Calculated properties

1. T′-lanthanum copper oxide in I4/mmm, no. 139: PBEsol+U static dielectric constant 20.2; vs measured: La2CuO4 (Cmce): static permittivity = 30
2. Mn2Na4O5 in Fddd, no. 70: r2SCAN+U and HSE06 electronic permittivity 3.53, ionic permittivity 4.25, refractive index 1.88, birefringence 0.317, reflectance below the gap 0.093, electronic polarisability 14.3 Å³ per formula unit
3. Ag2CaGeSe4 in I222, no. 23, CB electrons: r2SCAN+SOC (remark: The undoped crystal's own electrons and holes change the coefficient by 10 μV/K or more up to 10¹⁸ per cm³ at 300 K, up to 10¹⁹ at 600 K and up to 10²⁰ at 900 K, and the second set's often at heavier doping and lower temperature too. Those values hang on the gap, and on giving electrons and holes the same relaxation time. r2SCAN usually makes a gap too narrow. HSE06 gives these bands a gap of 0.63 eV) Seebeck coefficient at 300 K (doping 1e+18 per cm³) -383 μV/K, Seebeck coefficient at 300 K (doping 1e+19 per cm³) -225 μV/K, Seebeck coefficient at 300 K (doping 1e+20 per cm³) -78 μV/K, Seebeck coefficient at 300 K (doping 1e+21 per cm³) -44 μV/K
4. Mo2TeS3 in P3m1: r²SCAN Frohlich coupling (hole) 0.072, Frohlich coupling (electron) 0.060
5. La2O3 in R-3c, at 300 K: r²SCAN frequency below which heat is carried (50%) 49 cm-1, frequency below which heat is carried (90%) 138 cm-1
6. NiO in Fm-3m, at 600 K: r2SCAN+U median free path (heat carriers) 44 nm, median speed (heat carriers) 3.7 km/s, median lifetime (heat carriers) 11 ps
7. cubic perovskite RbHgF3 in Pm-3m: r²SCAN energy above hull 11 meV/atom, cohesive energy 2.93 eV/atom, density 6.09 g/cm³, formation energy with spin-orbit coupling -2.152 eV/atom
8. CuLuSrS3 in Cmcm, no. 63, CB electrons: HSE06+SOC highest power factor over relaxation time (300 K) 3.5 ×10¹⁰ W/(m K² s), highest power factor over relaxation time (600 K) 10 ×10¹⁰ W/(m K² s), highest power factor over relaxation time (900 K) 18 ×10¹⁰ W/(m K² s)
9. cinnabar-type mercury(II) selenide: r2SCAN+SOC (remark: The undoped crystal's own electrons and holes change the coefficient by 10 μV/K or more up to 10¹⁸ per cm³ at 900 K, and the second set's often at heavier doping and lower temperature too. Those values hang on the gap, and on giving electrons and holes the same relaxation time. r2SCAN usually makes a gap too narrow. HSE06 gives these bands a gap of 1.40 eV) undoped conductivity over relaxation time (600 K) 0.00040 ×10¹⁸ per Ω m s, undoped conductivity over relaxation time (900 K) 0.019 ×10¹⁸ per Ω m s
10. H-lanthanum orthoborate: r²SCAN static dielectric constant 14.0; vs measured: LaBO3 (Pnma): static permittivity = 12.5 (ceramic, microwave frequency, sintered at about 1200 C)
11. Pd3Cs2Se4 in Fmmm, no. 69, CB electrons: r2SCAN+SOC (remark: The undoped crystal's own electrons and holes change the coefficient by 10 μV/K or more up to 10¹⁸ per cm³ at 900 K, and the second set's often at heavier doping and lower temperature too. Those values hang on the gap, and on giving electrons and holes the same relaxation time. r2SCAN usually makes a gap too narrow. HSE06 gives these bands a gap of 1.80 eV) Seebeck coefficient at 900 K (doping 1e+18 per cm³) -660 μV/K, Seebeck coefficient at 900 K (doping 1e+19 per cm³) -554 μV/K, Seebeck coefficient at 900 K (doping 1e+20 per cm³) -357 μV/K, Seebeck coefficient at 900 K (doping 1e+21 per cm³) -158 μV/K
12. Ta3C2 in R-3m: r²SCAN phonon energy below which half of the resistivity at 77 K lies 17 meV